When a free-standing (10-10) slab, 1.12 nm thick, of hexagonal molybdenum monophosphide (P-6m2) (8 atomic layers, unlike faces with the top one P-terminated, with 9.7 Cl atoms/nm² adsorbed in an ordered layer on the top face, 300 K, current along [1-210]) is calculated with RPBE on rescaled r2SCAN geometries (remark: not checked against measurements; the adsorbed atoms are so close that they probably repel and overlap), the ballistic conductance per unit width is 7.74 G₀/nm, the ballistic conductance per unit cross-sectional area is 0.531 ×10¹⁵ S/m², the ballistic conductance per unit area relative to bulk is 0.880, the fraction of bulk conductivity at the same constant scattering time is 0.603 and the ballistic conductance relative to the clean film along the same crystal direction is 0.948. When NbOI2-type monolayer NbOI2 (at +2% biaxial strain, relaxed from a polar start) is calculated with PBEsol with spin-orbit coupling (remark: not checked against measurements), the valence band maximum relative to the vacuum above (at X) is -5.187 eV and the vacuum-aligned CBM at the Gamma point (top-side vacuum reference) is -4.374 eV. When H3O⁺-assisted cleavage of the Si–O bond by H3PO4 in water for the SiF3-OSi(OH)3 cluster model of SiO2 (3 further explicit waters, etchant at 1 mol/L, its parts already together, associative path) is calculated with ωB97M-V/C-PCM//B3LYP-D4 (remark: this method missed its lab check; in ωB97M-V/SMD it lies below a neighboring minimum, so is no barrier from that side; a structure keeps a stray imaginary mode; the vibrations don't confirm a saddle), the Gibbs energy ΔG of transition state 3 (hydrogen transfer step) with respect to infinitely separated reactants at 25 °C is 44.0 kJ mol⁻¹. We ran B2GP-PLYP-D3(BJ)//ωB97X-D3(BJ) on the reaction C2F5Cl(g) + e⁻ → C2F5⁺(g) + Cl(g) + 2e⁻ (parent molecule: chloropentafluoroethane) (remark: this method's mean absolute error is over its lab check's limit) and found that its minimum energy thermochemically required for the reaction at 0 K is 12.78 eV. When As substituting for Si at the coincidence interface of tetragonal WSi2(110) with N-terminated TiN(111) (one solute atom per 0.71 nm², matched at 4:9 surface cells, rotated by 0.2°, TiN strained by 1.2% and 0.4%) is calculated with DFT (PBEsol) (remark: the same calculation in r2SCAN missed its lab check; an idealized interface, with no sites tried inside the TiN), the ΔW_sep per solute atom (Rice-Wang), solute on the WSi2 fracture surface, negative for embrittlement is -1.38 eV. We ran r2SCAN+rVV10 on Hf0.5Zr0.5O2 in the tetragonal P42/nmc phase with 9.38% aluminum and 9.38% phosphorus substitution on the cation sublattice (stress-free, one quasi-random Hf13Zr13Al3P3O64 cell) (remark: the tetragonal cell is distorted, and is tetragonal only on average) and found that its volumetric mass density is 7.471 g/cm3 and its effective IR-active phonon frequency is 289 cm^-1. We ran r2SCAN+rVV10 on a free-standing (010) film of 6 cation layers cut from non-polar orthorhombic (Pbcn) HfO2 (indexed on a 4.9 × 5.7 × 5.2 Å cell, bare) (remark: not checked against measurements) and found that its avg. cation Bader charge, cation layer no. 1 from surface, avg. of both faces is 2.59 e, its avg. cation Bader charge, cation layer no. 2 from surface, avg. of both faces is 2.66 e and its avg. cation Bader charge, cation layer no. 3 from surface, avg. of both faces is 2.66 e. When cubic titanium(IV) carbide (Fm-3m) is calculated with DFT (r2SCAN), the unit-cell parameter a is 4.333 Å. In experiments on it, a = 4.32 Å. When an O atom (bonded to 2 In and 2 Zn; 2.99 Å from the defect) at interstitial H (charge -1; as H on metal; nearest metals Zn at 1.7 Å, Zn at 1.8 Å, In at 2.2 Å, Zn at 3.3 Å and Zn at 3.3 Å) in amorphous In-Zn-O with In:Zn = 1:1 is calculated with DFT (r2SCAN) (remark: such values missed their lab check; a learned potential made the glass; usually not the lowest form at this charge; includes a lasting rearrangement of the glass), the NQCC C_Q for ¹⁷O is 2.78 MHz and the EFG asymmetry parameter η is 0.49. When the gas-phase dissociation PCl2(SMe)⁻ → PCl(SMe)⁻ + Cl is calculated with ωB97M-V//ωB97X-D3(BJ) (remark: not checked against measurements), the dissociation energy at 0 K is 2.69 eV. We ran LC-ωPBE-D3(BJ)/SMD//B3LYP-D4 on the oxidation of the Si–H bond in the silicon cluster model SiH(SiH3)2–H by HO2⁻ in aqueous solution (3 further explicit waters, etchant at 1 mol/L, multistep oxidation) (remark: this method missed its lab check; the change with temperature is unreliable) and found that its log10 k (Eyring, per bond, k in s⁻¹, 80 °C, 1 M etchant) is -4.4. When the surface reaction Ti(cyclo[CCHCHCHCHCH])(ads) → Ti(ads) + cyclo[CCHCHCHCHCH](ads) on TiN(100) (N/Ti termination) is calculated with RPBE//rev-vdW-DF2 (remark: this method puts whole depositions too far uphill), the reaction energy E_rxn, non-interacting separate adsorbates is 1.50 eV.